Calculated properties

We ran DFT-HSE06 on hexagonal TaNb6C2N5 (#187) and found that its DOS near EF (about ±0.4 eV) is 0.292 states/eV per atom.

When a neutral Zr vacancy (site 1 of 2) in Zr3NbC4 (Cmmm) (32-atom cell) is calculated with r²SCAN+SOC, the DOS near EF (about ±0.4 eV) is 0.218 states/eV per atom.

When O at the N position in hexagonal Sc3AlN2 (#194) (substituted fraction x = 1/16) is calculated with DFT-r2SCAN, the DOS near EF (about ±0.4 eV) is 0.324 states/eV per atom.

We ran DFT-HSE06 on tetragonal NiAl4 (#139) (remark: doubtful) and found that its DOS near EF (about ±0.4 eV) is 0.317 states/eV per atom.

We ran OFR2 on Zr substituting for In (6-fold site) in Pt2In3 (P-3m1) (1 in 18) and found that its DOS near EF (about ±0.4 eV) is 0.288 states/eV per atom.

We ran DFT-PBEsol on S substituting for C (next to 6 Zr) in Al4Zr2C5 (C2/m) (1 in 15) (remark: doubtful: it relaxed to a cell whose proportions differ from the given one's by over 8%) and found that its DOS near EF (about ±0.4 eV) is 0.163 states/eV per atom.

When a neutral Ag-on-In antisite in AgInGa2 (P4/mmm) (32-atom cell) is calculated with DFT (LDA), the DOS near EF (about ±0.4 eV) is 0.379 states/eV per atom.

We ran DFT-r2SCAN on a neutral Sr vacancy defect in monoclinic Sr2Au6AgZn (#12) (supercell size: 30 atoms) and found that its DOS near EF (about ±0.4 eV) is 0.325 states/eV per atom.

When Nb4O5 (P42/nmc) is calculated with DFT-HSE06, the DOS near EF (about ±0.4 eV) is 0.180 states/eV per atom.

We ran HISS on Au at the Cu position in monoclinic La3Cu2Zn7 (#12) (substituted fraction x = 1/6) and found that its DOS near EF (about ±0.4 eV) is 0.486 states/eV per atom.

When La at the Y position in orthorhombic YNiGe (#62) (substituted fraction x = 1/8) is calculated with DFT-PBEsol, the DOS near EF (about ±0.4 eV) is 0.601 states/eV per atom.

We ran DFT-r2SCAN on Cs at the Ba position (site 1 of 2) in trigonal NaBa3Ru2O9 (#164) (substituted fraction x = 1/6) and found that its DOS near EF (about ±0.4 eV) is 0.605 states/eV per atom.

When Sr2Pt3Ga4Sn (P-4m2) is calculated with r²SCAN+D3(BJ)-ATM, the DOS near EF (about ±0.4 eV) is 0.437 states/eV per atom.

We ran MVS on Nb at the Ti position (12-fold site) in rhombohedral TiW (#146) (substituted fraction x = 1/16) and found that its DOS near EF (about ±0.4 eV) is 0.825 states/eV per atom.

We ran HISS on a neutral Ca vacancy in CaRhCu4 (F-43m) (24-atom cell) and found that its DOS near EF (about ±0.4 eV) is 0.276 states/eV per atom.

We ran r²SCAN+rVV10+SOC on Zn at the Si position in tetragonal La2Ni2GeSi (#99) (substituted fraction x = 1/4) and found that its DOS near EF (about ±0.4 eV) is 0.712 states/eV per atom.

We ran DFT-PBEsol on Y3Co3In (Cmcm) and found that its DOS near EF (about ±0.4 eV) is 0.938 states/eV per atom, its spin polarisation in the vicinity of the Fermi level is -7.64 % and its largest local spin magnetic moment μ_spin is 0.478 μ_B.

We ran DFT-r2SCAN on a neutral Sr vacancy (8-fold site) in Sr5Si2As (I4/mcm) (32-atom cell) and found that its DOS near EF (about ±0.4 eV) is 0.402 states/eV per atom.

When Re at the Mg position in AlB2-type magnesium diboride (#191) (substituted fraction x = 1/24) is calculated with rev-vdW-DF2, the DOS near EF (about ±0.4 eV) is 0.222 states/eV per atom.

When orthorhombic TiMoSi (#62) is calculated with vdW-DF-C09, the DOS near EF (about ±0.4 eV) is 0.524 states/eV per atom.

We ran DFT-PBEsol on hexagonal Hf4AlC2Te (#187) and found that its DOS near EF (about ±0.4 eV) is 0.267 states/eV per atom.

When a neutral Pt-on-Pd antisite in hexagonal CaPt3PdB (#191) (supercell size: 36 atoms) is calculated with DFT-PBEsol, the DOS near EF (about ±0.4 eV) is 0.449 states/eV per atom.

We ran DFT-r2SCAN on a neutral Ni vacancy defect in rhombohedral Ni3Cu3S8 (#166) (supercell size: 28 atoms) and found that its DOS near EF (about ±0.4 eV) is 0.648 states/eV per atom.

We ran DFT-r2SCAN on Mn at the Hf position (14-fold site) in orthorhombic Hf3GaC (#63) (Mn doping level: 5.56%) and found that its DOS near EF (about ±0.4 eV) is 0.501 states/eV per atom, its spin polarisation in the vicinity of the Fermi level is 1.38 %, its total spin magnetic moment of the cell is 2.988 μ_B and its largest local spin magnetic moment μ_spin is 3.453 μ_B.